{"compound": "CuBTeSe", "space_group": "Cc", "method": "GGA-PBEsol", "mean distance from the Te site to its 2 nearest neighbours [Å]": 2.281}
{"compound": "CsGaTe₂", "space_group": "No. 15", "method": "r²SCAN", "mean distance from the Te site to its 2 nearest neighbours [Å]": 2.640}
{"compound": "In₂AlGaTe₄", "space_group": "No. 5", "method": "GGA-PBEsol", "mean distance from the Te site to its 2 nearest neighbours [Å]": 2.646}
{"compound": "YCuTe₂", "space_group": "No. 10", "method": "r²SCAN", "mean distance from the Te site to its 2 nearest neighbours [Å]": 2.616}